Computed values

According to transition-state theory on HSE06-D3(BJ)//r2SCAN+rVV10, RuO4 adsorbed on a full inhibitor layer of 1,2,4-triazole (bound by triazole + OH* → C2H2N3* + H2O; 3.4 per nm²), less one molecule per cell, on amorphous SiO2 surface bearing 4.1 OH groups per nm² (1.45 nm² cell) (remark: not checked against measurements; one patch of a glass that a learned potential made; the slab has a lower form; with estimated vibrations) has an activation energy for molecular desorption from the Arrhenius equation at 250 °C of 0.43 eV, a log10 of the molecular desorption rate constant in s⁻¹ at 150 °C of 10.2, a log10 of the molecular desorption rate constant in s⁻¹ at 250 °C of 11.2 and a log10 of the molecular desorption rate constant in s⁻¹ at 350 °C of 11.9.